Computed values

HfV2SSe5 (P3m1) | HSE06+D3(BJ) | maximum spin magnetic moment on a single atom: 1.332 μB
NiWO4 (P2/c), (010)-plane biaxial strain: +1.5%, cell clamped out of plane | B1WC (remark: not the ground state) | calculated energy gap: 3.0 eV [experimental value: unstrained NiWO4 (wolframite, P2/c): band gap = 2.97 eV]